Crystal & Space group & Theory & Mean distance from the Ca site to its 7 nearest neighbours [Å] \\
\hline
monoclinic SrCaBi4O8 & Cm, No. 8 & r²SCAN+D3(BJ) & 2.530 \\